DFT results

formula & symmetry & system & experimental value & functional & remark & calculated energy band gap [eV] \\
\hline
AlSbSe & Cm & on the lattice of InSbSe & - & LAK & - & 1.61 \\
rhombohedral CaPdCl6 & R-3m, no. 166 & - & - & r²SCAN+D3(BJ) & - & 1.17 \\
cubic Cs2ScAgH6 & Fm-3m, no. 225 & - & - & HSE06 & - & 3.41 \\
monoclinic C2H4N2Se2 & P2_1/c, no. 14 & - & - & DD-RSH-CAM+SOC & - & 3.60 \\
orthorhombic Ga4Al3P2As5 & Imm2, no. 44 & - & - & LAK & - & 2.01 \\
rhombohedral ZnGa2SnO6 & R3, no. 146 & +1% uniaxial strain along [11-20] & - & PBEsol & - & 1.69 \\
trigonal ScAlSi2 & P-3m1, no. 164 & on the lattice of YAlSi2 & - & HSE06 & - & 0.00 \\
orthorhombic Ru2PtNiSi4 & Amm2, no. 38 & - & - & r2SCAN & - & 0.00 \\
tetragonal Sr3Ga2O6 & I4/mmm, no. 139 & - & - & LAK & - & 1.94 \\
hexagonal Ca3PdGa3Ge2 & P-62m, no. 189 & - & - & v2-sregTM & - & 0.00 \\
monoclinic Al2Si2O7 & P2_1/m, no. 11 & - & - & EV93 & - & 5.14 \\
Au4Mg3 & Immm & on the lattice of Au4Ag3 & - & HSEsol & - & 0.00 \\
Ag2TeCl6 & R-3 & R-3 order with 67% unlike pairs & - & HSE06+D3(BJ) & - & 3.47 \\
monoclinic In2Al3N5 & C2/m, no. 12 & +1% biaxial strain in the (001) plane & - & GW (G0W0@r²SCAN) & - & 3.17 \\
trigonal Hf2WS2Se4 & P3m1, no. 156 & - & - & MS1 & - & 0.00 \\
tetragonal MnFe2Pt2Ni5 & P4mm, no. 99 & - & - & vdW-DF2 & - & 0.00 \\
orthorhombic MgRuAl & Amm2, no. 38 & on the lattice of MgRuGa & - & HSE06 & - & 0.00 \\
L12 YPd3 & Pm-3m & on the lattice of NpPd3 & unstrained YPd3 (Pm-3m): band gap = 0 eV (a metal, no gap) & HSE06 & - & 0.00 \\
orthorhombic PuIn2 & Cmmm, no. 65 & +0.75% biaxial strain in the (100) plane & - & HSE06 & not the ground state & 0.00 \\
monoclinic AgOF & C2/m, no. 12 & - & - & PBEsol & - & 0.00 \\
cubic CrCu3 & Pm-3m, no. 221 & - & - & BEEF-vdW & not the ground state & 0.00 \\
tetragonal BaCaTe2 & P4/mmm, no. 123 & - & - & HSE06 & - & 2.32 \\
Ta2Ni5Pd5 & Pmmm & -1% uniaxial strain along [010] & - & BEEF-vdW & - & 0.00 \\
orthorhombic Sb4N6Se & Pnnm, no. 58 & - & - & TPSSh & - & 0.92 \\